At the r²SCAN-L level, ScTi2N2 [Immm] shows a density of states within about 0.2 eV of the Fermi energy of 0.536 states/eV per atom.